When an O atom (bonded to 3 In and 1 Zn at 1.97 to 2.34 Å) in amorphous In-Ga-Zn oxide (In:Ga:Zn = 3:1:1) (defect-free, quenched sample 6) is calculated with HSE06 on r²SCAN geometries (remark: such values missed their lab check; a learned potential made the glass), the nuclear quadrupole coupling constant C_Q of ¹⁷O is -1.49 MHz.
When interstitial S in Ti2N in P42/mnm (S takes a site of N and pushes that atom out, under 1 bar each of H2S and H2, if no compound forms) is calculated with PBEsol on rescaled r²SCAN geometries (remark: not checked against measurements; the lowest interstitial has a host atom off its site, which may take a high barrier to reach; in the undisturbed crystal it would dissolve less, bind to vacancies more strongly and perhaps move faster; beyond the dilute limit, so only a formal value), the base-10 logarithm of the solid solubility of sulfur at 100 °C in atoms per matrix atom is -1.7.
We ran RPBE//rev-vdW-DF2 on CHCHN on Al-terminated Ni2Al3(10-11) (remark: the same calculation in rev-vdW-DF2 missed its lab check) and found that its formation energy taking CH4(g), NH3(g) and H2(g) as reference states is 2.37 eV.
When the sulfur–tin complex (S_Si–Sn_Si) in diamond cubic elemental silicon in Fd-3m (charge +1, spin 1/2, about C3v symmetry, nucleus: Si with 4 Si at 2.35 to 2.36 Å, 8.12 Å from the atom with the most spin, mean of 3 alike) is calculated with r²SCAN on HSE06 geometries (remark: probably depends on the cell's size; the isotropic part lacks core polarization), the isotropic HFCC of ²⁹Si is -9.33 MHz and the axial spin-dipolar term b of the ²⁹Si A-tensor (A∥ = a_iso + 2b) is -0.24 MHz.
We ran optB88-vdW//rev-vdW-DF2 on the elementary step SiH3Cl* → SiH3* + Cl* on the F-precovered (5.1 per nm²) Si-terminated PtSi(011) surface, axes b < a < c (1.58 nm² of surface per periodic cell) (remark: the same calculation in rev-vdW-DF2 missed its lab check on clean surfaces' barriers) and found that its activation barrier relative to the adsorbed reactant is 1.45 eV, its E_TS − E(gas-phase reactant) is 1.00 eV and its TS energy shift, covered minus clean surface, gas-referenced is 0.89 eV.
We ran a collision-limit estimate on ωB97M-V//PBE0-D3(BJ) on the gas-phase reaction MnCp(CO)2(CNMe) → MnCp(CO)(CNMe) + CO (CNMe: methyl isocyanide) (remark: not checked against measurements; unsure, as CCSD(T) disagrees) and found that its maximum possible log10 k∞ at 200 °C, k∞ in s⁻¹ is 1.0.
When an O atom (bonded to 3 Ga at 1.81 to 1.91 Å) in indium gallium oxide (amorphous, 1 In per 2 Ga) (defect-free, melt-quenched sample 7) is calculated with HSE06 on r²SCAN geometries (remark: such values missed their lab check; a learned potential made the glass), the nuclear quadrupole coupling constant C_Q of ¹⁷O is 4.98 MHz.
We ran one-shot HSE06 on r²SCAN+rVV10 orbitals and geometries on a substrate-free ZrO2 film 6 cation layers thick, cut parallel to the (001) plane of the monoclinic P21/c crystal (2×1 cell, bare, doped with 1 N for O and 1 F for O per 54 Å² cell, dopants in the second cation layer) (remark: not checked against measurements) and found that its N dopant solution energy vs. HF and NH3 taken in and H2O expelled is 1.668 eV per N.
We ran LAK ΔSCF on r²SCAN geometries on the O atom (of those within 4 Å) whose 1s level changes most at an O vacancy (charge 0) in amorphous InGaZnO_x (In/Ga/Zn molar ratio 5/1/6) (remark: not checked against measurements; a learned potential made the glass; some sites may ionize in a larger cell; some sites include a lasting rearrangement of the glass) and found that its O 1s core-level binding energy shift relative to the O average in the defect-free film, averaged over the 5 sites bonded to 1 In and 3 Zn is 0.06 eV.
When the product complex of the gas-phase ligand exchange HfH(CH3O)3 + AlH3 → HfH2(CH3O)2 + AlH2(CH3O) (singlet) is calculated with ωB97X-D3(BJ), the Hf–O separation for the bond that undergoes scission in the reaction is 2.16 Å, the MBO of the Hf–O bond that breaks in the reaction is 0.47, the Al–H separation for the bond that undergoes scission in the reaction is 4.11 Å, the MBO of the Al–H bond that breaks in the reaction is 0.00, the Hf–H distance (bond formed in the reaction) is 1.87 Å and the MBO of the Hf–H bond that forms in the reaction is 0.98.
We ran rev-vdW-DF2 on the band of the O-H stretch of OH bonded to Si (one mode per cell) at the reacting site after the step O-H* + SiH2I2 → O-SiH2I* + HI on low-cristobalite SiO2(101) (single-silanol coverage: 4.9 nm⁻²) (cell covering 1.6 square nanometres) (remark: such values missed their lab check in r2SCAN+rVV10; the product may have lower forms) and found that its ω_harm is 3708 cm-1.
When the reaction Cu(hfac)* → Cu* + hfac* on Al/Cu-terminated η2-CuAl(001) (axes b < c < a) (hfac: hexafluoroacetylacetonate) is calculated with r²SCAN+rVV10//rev-vdW-DF2 (remark: this method puts whole depositions too far uphill), the surface reaction energy ΔE, each adsorbate in its own cell is 0.44 eV.